DFT results

HISS predicts that C_O + H near the a-Al$_2$O$_3$/bixbyite-In$_2$O$_3$(001) interface (a-Al$_2$O$_3$ side of interface 1, d = 0.4 Å) (remark: one site in one model; a metastable level in HSE06; the same calculation in HSE06 missed its lab check) has a position of the +1/0 defect level above the bixbyite In$_2$O$_3$ valence band maximum of 2.78 eV and a position of the 0/-1 defect level above the bixbyite In$_2$O$_3$ valence band maximum of 2.82 eV.